First-principles data

We ran PET-OMAD-S (machine-learned potential) on YPd5Se in P4/mmm (+3% uniaxial deformation along [001], cell otherwise fixed) and found that its ΔE vs. the undeformed cell is 8.950 meV/atom and its axial stress under uniaxial loading (tensile positive) is 5.526 GPa.

When Mg3YTe4 in Cmmm ((001) in-plane biaxial strain of +2%) is calculated with PET-MAD-S 1.6 (machine-learned potential), the ΔE vs. the undeformed cell is 6.201 meV/atom and the half-trace of the in-plane stress tensor (compression negative) is 1.733 GPa.

When Co2C in Pnnm (-1.5% uniaxial strain along [100]) is calculated with DFT-PBEsol, the ΔE vs. the undeformed cell is 1.359 meV/atom and the axial stress under uniaxial loading (tensile positive) is -3.267 GPa.

We ran CHGNet 0.3.0 (machine-learned potential) on Ti4CoNiAl5 in Pm (ε_biax = -3% in the (010) plane, all other strains zero) and found that its ΔE vs. the undeformed cell is 24.65 meV/atom and its half-trace of the in-plane stress tensor (compression negative) is -8.944 GPa.

When YLu2Sc3Pd6 in Immm (+0.5% [001] uniaxial strain) is calculated with PET-OMat-S (machine-learned potential), the ΔE vs. the undeformed cell is 0.131 meV/atom and the axial stress under uniaxial loading (tensile positive) is 0.420 GPa.

When CuAu-ordered GaP0.5As0.5 in P-4m2 (ε_biax = +2% in the (001) plane, all other strains zero) is calculated with DFT-PBEsol, the ΔE vs. the undeformed cell is 8.483 meV/atom and the half-trace of the in-plane stress tensor (compression negative) is 3.219 GPa.

When BaAuP in P-6m2 (+1.5% uniaxial deformation along [0001], cell otherwise fixed) is calculated with SevenNet-0 (machine-learned potential), the ΔE vs. the undeformed cell is 1.313 meV/atom and the axial stress under uniaxial loading (tensile positive) is 1.037 GPa.

We ran DFT (r2SCAN) on SnPb2Si13 in P-42m (+1.2% biaxial strain in the (001) plane) and found that its ΔE vs. the undeformed cell is 2.875 meV/atom and its half-trace of the in-plane stress tensor (compression negative) is 1.647 GPa.

We ran DFT-PBEsol on Sc5Pt4Li in P4/mmm (-1.6% biaxial strain in the (001) plane) (remark: doubtful) and found that its ΔE vs. the undeformed cell is 6.940 meV/atom.

When La2CoSiGe in Cm (-0.8% [100] uniaxial strain) is calculated with PET-OMat-S (machine-learned potential), the ΔE vs. the undeformed cell is 0.382 meV/atom and the axial stress under uniaxial loading (tensile positive) is -0.667 GPa.

When Nb5W4 in I4/mmm ((001) in-plane biaxial strain of -1%) is calculated with MACE-MPA-0 (machine-learned potential), the ΔE vs. the undeformed cell is 5.299 meV/atom and the half-trace of the in-plane stress tensor (compression negative) is -4.975 GPa.

We ran PET-OMat-S (machine-learned potential) on Cd5ZnS2Te4 in Cm ((001) in-plane biaxial strain of +1.5%) and found that its ΔE vs. the undeformed cell is 3.181 meV/atom and its half-trace of the in-plane stress tensor (compression negative) is 1.073 GPa.

When Cr3WTi2C6 in C2/m (-1.5% [010] uniaxial strain) is calculated with PET-OMat-S (machine-learned potential), the ΔE vs. the undeformed cell is 2.577 meV/atom and the axial stress under uniaxial loading (tensile positive) is -5.898 GPa.

When TaCo2Al in Fm-3m (ε_biax = +2% in the (110) plane, all other strains zero) is calculated with DFT-PBEsol (remark: doubtful), the ΔE vs. the undeformed cell is 15.02 meV/atom.

When In5GaSe6 in Cm (+1% biaxial strain in the (001) plane) is calculated with PET-OMAD-S+D3(BJ) (machine-learned potential), the ΔE vs. the undeformed cell is 1.301 meV/atom and the half-trace of the in-plane stress tensor (compression negative) is 0.802 GPa.

When ordered Mg0.2Cd0.4Zn0.4O in P1 ((001) in-plane biaxial strain of -3%) is calculated with SevenNet-0 (machine-learned potential), the ΔE vs. the undeformed cell is 7.264 meV/atom and the half-trace of the in-plane stress tensor (compression negative) is -2.806 GPa.

When SnGe7C2 in I-4m2 (+0.75% uniaxial strain along [100]) is calculated with DFT (r2SCAN), the ΔE vs. the undeformed cell is 0.275 meV/atom and the axial stress under uniaxial loading (tensile positive) is 0.659 GPa.

When Sc2Pd4ZnIn in R-3m (ε_biax = +1.5% in the (11-20) plane, all other strains zero) is calculated with PET-OMAD-S (machine-learned potential), the ΔE vs. the undeformed cell is 6.167 meV/atom and the half-trace of the in-plane stress tensor (compression negative) is 3.902 GPa.

When BaMgCu in P4/nmm ((001) in-plane biaxial strain of -1%) is calculated with DFT-PBEsol (remark: doubtful), the ΔE vs. the undeformed cell is -0.026 meV/atom.

We ran r2SCAN+D3(BJ) on tetragonal SrSnO3 in I4/mcm ((001) in-plane biaxial strain of +3%) and found that its ΔE vs. the undeformed cell is 20.46 meV/atom and its half-trace of the in-plane stress tensor (compression negative) is 8.201 GPa.

We ran DFT-PBEsol on rhombohedral LaFeO3 in R-3c (-1% uniaxial strain along [11-20]) (remark: doubtful) and found that its ΔE vs. the undeformed cell is 0.364 meV/atom and its axial stress under uniaxial loading (tensile positive) is -1.145 GPa.

We ran DFT-PBEsol on Ni7Mg in Fm-3m ((001) in-plane biaxial strain of +1%) and found that its ΔE vs. the undeformed cell is 1.376 meV/atom and its half-trace of the in-plane stress tensor (compression negative) is 2.009 GPa.

We ran Stillinger-Weber (force field) on Zn3SeTe2 in C222 (ε_biax = +1.5% in the (001) plane, all other strains zero) (remark: doubtful: it relaxed to a cell whose proportions differ from the given one's by over 8%) and found that its ΔE vs. the undeformed cell is 5.306 meV/atom and its half-trace of the in-plane stress tensor (compression negative) is 2.152 GPa.

We ran DFT (r2SCAN) on ordered Sr0.5Ca0.5AgAs0.5P0.5 in P-3m1 ((0001) in-plane biaxial strain of -1.5%) and found that its ΔE vs. the undeformed cell is 6.177 meV/atom and its half-trace of the in-plane stress tensor (compression negative) is -2.908 GPa.